Relaxed structures from a DFT study of P on As's site at the Ga core of the 90° Shockley partial in GaAs (F-43m)

They can include metastable forms and reference structures, such as a clean host or a free molecule. Learned potentials proposed many of the starting structures, and made any amorphous part.

The host after the guest has left (288 As and 288 Ga atoms), relaxed in r2SCAN:
576
Lattice="19.6274 -19.6999 0.0151 21.968 19.6999 -0.0305 0 0 16.0337" pbc="T T T"
As 20.422 -16.832 0.038
Ga 22.702 -15.998 0.036
As 15.673 -13.548 0.031
As 22.609 -13.543 0.022
Ga 17.988 -12.723 0.027
Ga 24.883 -12.681 0.013
As 10.979 -10.27 0.034
As 17.962 -10.259 0.012
As 24.856 -10.244 0.002
Ga 13.309 -9.434 0.013
Ga 20.278 -9.439 0.008
Ga 29.462 -6.24 -0.002
Ga 8.59 -6.132 0.031
As 8.5 -3.671 0.038
As 36.19 -3.731 0.028
Ga 3.808 -2.871 0.036
As 38.174 -0.428 0.017
As 35.43 2.804 0.027
As 7.623 2.886 0.006
Ga 37.733 3.686 0.019
As 30.602 6.092 0.023
As 16.713 6.202 -0.006
As 23.585 6.162 -0.012
Ga 32.944 6.933 0.019
Ga 19.009 7.011 -0.013
Ga 25.92 6.969 -0.005
As 25.948 9.431 -0.001
As 19.022 9.453 -0.005
Ga 14.427 10.238 0.012
Ga 28.275 10.249 0.014
Ga 21.323 10.274 -0.008
As 14.393 12.669 0.047
As 21.28 12.724 -0.005
As 28.245 12.716 0.005
Ga 16.665 13.529 0.002
Ga 23.582 13.543 -0.003
As 23.476 15.996 -0.003
Ga 18.826 16.818 0.004
Ga 31.744 -2.998 0.102
As 3.463 -0.419 0.11
Ga 35.809 0.328 0.087
Ga 1.119 0.411 0.051
Ga 7.887 0.406 0.1
Ga 30.599 3.601 0.06
Ga 13.873 0.634 0.244
As 32.217 -0.683 0.425
Ga 11.643 0.632 1.317
As 12.237 -3.574 1.866
As 28.74 -0.48 1.931
Ga 24.337 0.424 1.912
As 10.969 2.95 1.911
Ga 8.688 7.039 1.947
As 16.976 -16.83 2.045
Ga 19.27 -15.996 2.043
As 19.164 -13.54 2.029
As 26.039 -13.501 2
Ga 14.464 -12.764 2.037
Ga 21.462 -12.717 2.024
As 14.463 -10.275 2.022
As 21.428 -10.261 2.012
As 28.3 -10.237 1.983
Ga 30.612 -9.479 1.99
Ga 9.817 -9.405 2.039
Ga 16.794 -9.448 2.018
Ga 23.726 -9.429 2.008
As 30.607 -7.062 1.988
As 16.838 -6.977 2.009
As 23.753 -6.979 1.998
As 9.827 -6.908 2.027
Ga 19.172 -6.16 2.002
Ga 26.057 -6.167 1.991
Ga 12.172 -6.064 1.955
As 5.027 -3.675 2.046
As 19.303 -3.698 1.995
As 26.145 -3.717 1.983
Ga 21.642 -2.858 1.984
Ga 28.453 -2.932 1.977
Ga 14.675 -2.818 1.962
Ga 35.094 -2.83 2.041
As 15.222 -0.406 1.997
As 21.979 -0.411 1.954
Ga 17.507 0.424 1.99
Ga 39.302 0.412 2.014
As 4.23 2.872 2.022
As 17.724 2.878 1.983
As 24.64 2.872 1.972
Ga 34.179 3.526 2.044
Ga 20.031 3.712 1.985
Ga 27.023 3.658 1.98
Ga 6.476 3.76 1.978
Ga 13.206 3.849 1.951
As 34.103 6.046 2.016
As 27.092 6.132 1.992
As 20.131 6.165 1.989
As 13.272 6.26 1.99
Ga 29.445 6.929 2.035
Ga 15.576 7.013 1.994
Ga 22.444 6.994 1.992
As 15.581 9.442 2.009
As 22.474 9.45 1.997
As 29.463 9.422 2.017
Ga 17.871 10.27 1.998
Ga 24.79 10.271 2.001
As 17.827 12.712 2.001
As 24.762 12.731 2.004
Ga 20.116 13.538 2
Ga 27.078 13.562 2.012
As 20.008 15.984 1.997
Ga 22.287 16.817 2
As 22 19.274 2.02
Ga 32.884 -6.221 2.08
As 32.855 -3.8 2.127
Ga 7.341 -2.802 2.083
As 34.643 -0.445 2.071
Ga 4.648 0.426 2.101
As 31.724 2.729 2.091
As 7.03 -0.347 2.241
Ga 31.052 0.325 2.264
As 11.775 -0.357 3.642
Ga 11.182 -2.755 3.922
Ga 27.641 0.39 3.898
Ga 35.957 0.378 3.907
As 14.298 2.889 3.929
Ga 9.836 3.842 3.918
As 9.839 6.263 3.94
As 20.439 -16.828 4.048
Ga 22.722 -15.995 4.043
As 15.686 -13.541 4.036
As 22.614 -13.543 4.029
Ga 17.998 -12.718 4.031
Ga 24.899 -12.712 4.015
As 10.979 -10.273 4.036
As 17.969 -10.258 4.02
As 24.86 -10.267 4.008
Ga 27.152 -9.459 3.991
Ga 13.299 -9.404 4.016
Ga 20.283 -9.439 4.015
As 20.319 -6.981 4.006
As 27.154 -7.031 3.992
As 13.32 -6.909 3.991
Ga 29.465 -6.311 3.988
Ga 15.678 -6.136 4.008
Ga 22.631 -6.15 4.001
Ga 8.673 -6.016 4.036
As 29.468 -3.903 3.967
As 15.784 -3.668 3.998
As 22.748 -3.695 3.991
As 36.24 -3.737 4.014
As 8.705 -3.502 4.043
Ga 3.795 -2.878 4.042
Ga 18.166 -2.866 3.997
Ga 25.066 -2.871 3.985
As 18.565 -0.422 4.005
As 25.332 -0.421 3.966
Ga 1.157 0.419 4.044
Ga 14.068 0.43 3.951
Ga 20.9 0.429 3.985
As 28.154 2.817 4.006
As 35.458 2.826 4.042
As 21.157 2.88 3.986
As 7.57 3 4.006
Ga 16.595 3.709 3.973
Ga 23.497 3.709 3.98
Ga 37.755 3.698 4.015
As 16.686 6.157 3.992
As 23.599 6.169 3.99
Ga 32.944 6.926 4.015
Ga 12.131 7.047 3.985
Ga 18.989 6.983 3.99
Ga 25.935 6.986 3.992
As 19.012 9.432 3.996
As 12.13 9.466 3.996
As 25.972 9.457 4
Ga 14.437 10.236 4.014
Ga 21.314 10.262 4.001
Ga 28.304 10.294 4.011
As 14.419 12.661 4.04
As 21.275 12.714 4.005
As 28.308 12.781 4.008
Ga 16.69 13.525 4.011
Ga 23.577 13.536 4.007
As 23.467 15.99 4.008
Ga 18.875 16.818 4.014
Ga 31.697 -3.031 4.146
As 3.49 -0.419 4.074
As 38.284 -0.429 4.05
Ga 30.595 3.57 4.089
As 30.602 6.072 4.059
Ga 8.06 0.613 4.315
As 31.223 -0.63 4.627
Ga 10.334 0.684 5.284
As 28.905 -0.604 5.73
Ga 28.444 -2.996 5.949
As 34.889 -0.453 5.932
As 10.927 2.982 5.907
Ga 13.205 3.761 5.896
As 19.165 -13.538 6.04
As 26.042 -13.491 6.034
Ga 14.506 -12.713 6.034
Ga 21.466 -12.717 6.033
As 21.429 -10.262 6.022
As 14.481 -10.241 6.018
As 28.306 -10.238 5.995
Ga 30.61 -9.46 6.016
Ga 9.817 -9.408 6.038
Ga 16.809 -9.434 6.022
Ga 23.728 -9.433 6.009
As 16.846 -6.97 6.008
As 23.754 -6.984 6.004
As 30.609 -7.036 6.015
As 9.827 -6.91 6.038
Ga 19.179 -6.158 6.009
Ga 26.06 -6.184 5.997
Ga 12.169 -6.072 6.014
As 5.016 -3.697 6.037
As 19.307 -3.7 5.997
As 26.138 -3.741 5.99
As 12.223 -3.574 6.014
Ga 14.642 -2.874 6.032
Ga 21.644 -2.861 5.996
Ga 35.104 -2.914 6.009
Ga 7.326 -2.828 6.033
As 15.073 -0.422 5.997
As 21.964 -0.413 6.001
Ga 17.451 0.432 5.996
Ga 24.285 0.441 5.981
Ga 39.373 0.428 6.033
As 4.237 2.882 6.04
As 17.698 2.879 5.987
As 24.621 2.885 5.992
Ga 20.027 3.708 5.989
Ga 26.989 3.695 5.98
Ga 34.261 3.678 6.038
Ga 6.489 3.772 6.028
As 34.155 6.145 6.025
As 13.258 6.194 5.974
As 20.124 6.162 5.996
As 27.08 6.158 6.003
Ga 8.697 7.031 5.96
Ga 15.558 6.99 5.99
Ga 22.443 6.986 5.995
Ga 29.431 6.956 6.033
As 15.574 9.424 6.014
As 22.471 9.442 6.004
As 29.458 9.441 6.021
Ga 17.871 10.245 6.002
Ga 24.79 10.26 6.006
As 17.84 12.685 6.004
As 24.758 12.719 6.009
Ga 20.125 13.531 6.015
Ga 27.074 13.546 6.008
As 20.027 15.98 6.018
Ga 22.307 16.821 6.023
As 22.072 19.285 6.048
As 16.98 -16.825 6.057
Ga 19.278 -15.994 6.055
Ga 32.907 -6.258 6.06
As 32.881 -3.831 6.107
Ga 4.524 0.426 6.114
As 31.93 2.803 6.111
As 6.833 -0.405 6.163
Ga 32.626 0.414 6.336
As 10.465 -0.329 7.704
Ga 27.881 0.408 7.835
As 25.479 -0.416 7.915
Ga 35.941 0.372 7.937
Ga 9.834 3.826 7.913
As 15.678 -13.538 8.045
As 22.623 -13.532 8.039
Ga 17.996 -12.716 8.043
Ga 24.898 -12.667 8.025
As 10.977 -10.261 8.048
As 17.965 -10.253 8.032
As 24.876 -10.226 8.016
Ga 13.308 -9.433 8.026
Ga 20.282 -9.436 8.025
Ga 27.177 -9.418 7.999
As 13.345 -6.953 8.001
As 20.318 -6.976 8.017
As 27.2 -6.976 8.002
Ga 15.694 -6.165 8.018
Ga 29.509 -6.186 8.012
Ga 8.61 -6.114 8.044
Ga 22.635 -6.15 8.009
As 36.232 -3.782 8.008
As 15.825 -3.7 8.009
As 22.756 -3.691 8
As 29.567 -3.735 7.994
Ga 18.187 -2.877 8.005
Ga 25.079 -2.856 7.984
Ga 10.858 -2.784 7.96
As 18.523 -0.427 8.003
As 38.254 -0.434 8.018
Ga 20.853 0.431 7.994
Ga 14.408 0.662 8.011
As 28.189 2.849 7.958
As 35.452 2.817 8.04
As 7.622 2.897 8.021
As 21.139 2.879 7.998
As 14.285 3.038 7.978
Ga 23.482 3.714 7.995
Ga 37.76 3.7 8.033
Ga 16.639 3.759 7.992
As 30.604 6.093 8.032
As 9.833 6.244 7.966
As 16.692 6.191 8.001
As 23.584 6.168 8.005
Ga 32.94 6.945 8.023
Ga 12.135 7 7.98
Ga 19.001 6.998 8.003
Ga 25.921 6.976 8.011
As 12.135 9.424 7.991
As 19.016 9.443 8.012
As 25.952 9.44 8.015
Ga 14.432 10.224 8.022
Ga 21.321 10.264 8.012
Ga 28.281 10.26 8.026
As 21.285 12.716 8.019
As 28.259 12.732 8.02
Ga 16.692 13.482 8.005
Ga 23.59 13.539 8.019
As 23.491 15.994 8.025
Ga 18.858 16.802 8.017
As 20.446 -16.824 8.063
Ga 22.726 -15.988 8.056
As 8.535 -3.643 8.052
Ga 3.826 -2.871 8.06
As 3.508 -0.416 8.149
Ga 1.17 0.422 8.104
Ga 8.016 0.44 8.117
Ga 30.606 3.6 8.06
As 14.406 12.654 8.055
Ga 31.886 -3.008 8.169
As 32.451 -0.621 8.642
As 34.698 -0.606 9.803
Ga 11.057 0.669 9.802
As 12.219 -3.608 9.908
As 28.758 -0.467 9.904
Ga 24.324 0.428 9.932
As 19.167 -13.536 10.046
As 26.039 -13.493 10.017
Ga 14.465 -12.76 10.048
Ga 21.467 -12.714 10.039
As 14.461 -10.272 10.038
As 21.434 -10.259 10.027
As 28.3 -10.239 10.001
Ga 30.612 -9.493 10.005
Ga 16.793 -9.447 10.038
Ga 23.733 -9.427 10.022
As 30.604 -7.073 10.003
As 16.834 -6.974 10.036
As 23.763 -6.977 10.011
As 9.819 -6.914 10.048
Ga 19.17 -6.16 10.021
Ga 26.069 -6.163 10.002
Ga 12.166 -6.098 9.981
As 19.297 -3.697 10.02
As 26.16 -3.711 9.988
Ga 35.107 -3.021 10.027
Ga 14.636 -2.876 9.981
Ga 21.637 -2.859 10
Ga 28.469 -2.922 9.991
As 15.07 -0.42 10.042
As 21.961 -0.411 9.986
Ga 17.442 0.432 10.001
Ga 39.28 0.422 10.043
As 4.245 2.875 10.046
As 17.693 2.88 10.002
As 24.636 2.873 9.987
As 10.893 3.055 9.974
Ga 34.154 3.554 10.032
Ga 20.019 3.711 10.001
Ga 27.021 3.657 9.994
Ga 6.485 3.773 10.01
Ga 13.205 3.799 10.035
As 27.089 6.131 10.007
As 34.098 6.062 10.022
As 13.254 6.221 10.004
As 20.12 6.164 10.01
Ga 29.44 6.933 10.042
Ga 8.687 7.038 9.97
Ga 15.565 6.988 10.015
Ga 22.439 6.991 10.011
As 15.573 9.42 10.024
As 22.472 9.447 10.018
As 29.459 9.423 10.029
Ga 17.866 10.251 10.02
Ga 24.792 10.27 10.02
As 17.825 12.696 10.027
As 24.768 12.731 10.026
Ga 20.114 13.527 10.022
Ga 27.087 13.566 10.03
As 20.006 15.977 10.026
Ga 22.287 16.814 10.023
As 21.978 19.272 10.04
As 16.985 -16.822 10.061
Ga 19.284 -15.99 10.061
Ga 9.812 -9.41 10.055
Ga 32.893 -6.298 10.101
As 5.042 -3.669 10.068
Ga 7.359 -2.791 10.095
Ga 4.693 0.434 10.123
As 31.704 2.76 10.115
As 32.857 -3.878 10.194
As 7.1 -0.327 10.249
Ga 31.029 0.368 10.344
As 11.741 -0.422 11.847
Ga 27.66 0.381 11.905
As 22.611 -13.544 12.045
Ga 17.988 -12.729 12.047
Ga 24.896 -12.713 12.038
As 17.964 -10.267 12.037
As 24.856 -10.27 12.025
Ga 27.149 -9.464 12.011
Ga 13.3 -9.411 12.037
Ga 20.28 -9.445 12.03
As 20.318 -6.986 12.02
As 27.149 -7.036 12.007
As 13.318 -6.917 12.017
Ga 29.461 -6.324 12.006
Ga 22.631 -6.154 12.012
Ga 15.67 -6.123 12.033
As 29.451 -3.915 11.98
As 22.748 -3.699 12
As 15.762 -3.645 12.034
Ga 18.146 -2.857 12.014
Ga 25.064 -2.873 11.988
Ga 11.135 -2.842 11.971
As 18.462 -0.406 12.046
As 25.343 -0.423 11.967
As 38.079 -0.432 11.982
Ga 20.838 0.427 12.001
Ga 35.679 0.393 11.997
As 28.15 2.815 12.02
As 35.41 2.845 12.031
As 14.288 2.9 12.006
As 21.142 2.875 12
As 7.554 3.007 12.046
Ga 16.597 3.712 12.016
Ga 23.489 3.701 11.995
Ga 37.744 3.684 12.023
Ga 9.8 3.879 12.041
As 16.678 6.157 12.02
As 23.593 6.162 12.008
As 9.829 6.286 11.98
Ga 32.94 6.927 12.034
Ga 12.132 7.031 12.015
Ga 18.983 6.982 12.016
Ga 25.931 6.977 12.01
As 12.129 9.45 12.009
As 19.006 9.431 12.023
As 25.968 9.448 12.018
Ga 14.439 10.208 12.038
Ga 21.31 10.26 12.022
Ga 28.301 10.284 12.03
As 21.27 12.712 12.028
As 28.301 12.77 12.029
Ga 16.679 13.508 12.038
Ga 23.573 13.534 12.025
As 23.462 15.987 12.028
Ga 18.838 16.817 12.023
As 20.439 -16.828 12.064
Ga 22.723 -15.994 12.064
As 15.67 -13.553 12.05
As 10.977 -10.274 12.053
Ga 8.664 -6.036 12.063
As 36.212 -3.746 12.071
As 8.674 -3.523 12.074
Ga 3.789 -2.877 12.058
As 3.463 -0.42 12.061
Ga 1.129 0.415 12.053
Ga 14.03 0.462 12.076
Ga 30.574 3.607 12.113
As 30.592 6.094 12.071
As 14.417 12.628 12.071
Ga 31.674 -3.045 12.185
Ga 8.073 0.627 12.365
As 31.146 -0.642 12.606
Ga 10.276 0.629 13.473
As 28.871 -0.636 13.758
Ga 21.454 -12.727 14.05
As 21.42 -10.271 14.037
As 14.48 -10.248 14.037
As 28.295 -10.239 14.02
Ga 30.603 -9.474 14.031
Ga 16.807 -9.434 14.037
Ga 23.719 -9.443 14.027
As 30.592 -7.055 14.032
As 16.845 -6.968 14.022
As 23.742 -6.995 14.019
Ga 19.178 -6.156 14.02
Ga 26.046 -6.197 14.012
Ga 12.166 -6.081 14.043
As 26.107 -3.754 13.999
As 19.303 -3.697 14.006
Ga 28.411 -3.033 13.969
Ga 21.642 -2.863 14.004
As 21.957 -0.414 13.996
As 34.721 -0.448 14.042
Ga 24.291 0.432 13.986
Ga 39.221 0.407 14.019
As 17.696 2.871 14.018
As 24.617 2.877 14.006
As 10.936 2.952 13.961
Ga 20.019 3.699 14.007
Ga 26.986 3.684 14.001
Ga 13.219 3.757 14.017
As 27.078 6.149 14.021
As 34.15 6.138 14.04
As 13.255 6.192 14.006
As 20.122 6.155 14.016
Ga 8.685 7.035 14.003
Ga 15.557 6.986 14.029
Ga 22.44 6.979 14.013
As 15.572 9.42 14.044
As 22.469 9.436 14.021
As 29.455 9.437 14.041
Ga 17.864 10.255 14.028
Ga 24.786 10.252 14.023
As 17.824 12.7 14.039
As 24.751 12.711 14.025
Ga 20.109 13.543 14.029
Ga 27.065 13.536 14.027
As 19.999 15.996 14.032
Ga 22.282 16.827 14.03
As 21.972 19.285 14.024
As 16.95 -16.832 14.065
Ga 19.258 -16.007 14.063
As 19.152 -13.549 14.055
As 26.031 -13.496 14.057
Ga 14.501 -12.721 14.056
Ga 9.816 -9.417 14.06
As 9.823 -6.921 14.062
Ga 32.888 -6.275 14.079
As 32.836 -3.86 14.135
As 4.998 -3.708 14.053
As 12.22 -3.587 14.051
Ga 35.038 -2.898 14.062
Ga 7.295 -2.82 14.064
Ga 14.626 -2.794 14.064
As 6.75 -0.406 14.145
Ga 4.47 0.415 14.104
Ga 17.315 0.429 14.067
As 31.888 2.836 14.116
As 4.22 2.876 14.06
Ga 34.228 3.668 14.072
Ga 6.471 3.768 14.071
Ga 29.427 6.956 14.058
As 14.919 -0.337 14.191
Ga 32.392 0.427 14.368
As 10.172 -0.398 15.726
As 25.487 -0.422 15.93
Ga 27.896 0.396 15.878
Ga 27.152 -9.438 16.021
As 13.351 -6.956 16.022
As 20.315 -6.979 16.03
As 27.161 -7.008 16.021
Ga 15.695 -6.15 16.03
Ga 22.631 -6.151 16.025
As 29.479 -3.818 16.007
As 15.824 -3.689 16.015
As 22.752 -3.692 16.013
Ga 18.185 -2.87 16.017
Ga 25.076 -2.862 16.006
Ga 10.805 -2.791 15.955
As 18.533 -0.425 15.999
Ga 20.857 0.427 15.992
As 28.187 2.842 15.981
As 21.144 2.875 16.012
As 14.365 3.011 16.021
Ga 23.483 3.707 16.011
Ga 9.855 3.799 15.974
Ga 16.646 3.772 16.02
As 9.833 6.227 15.988
Ga 12.129 7.011 16.007
As 12.13 9.433 16.01
